First-principles data

Crystal & Symmetry & Method & Volume per atom [Å^3/atom] \\
\hline
LaY2Mn4Sn4 & Immm, #71 & PET-OMat-S (machine-learned potential) & 22.9 \\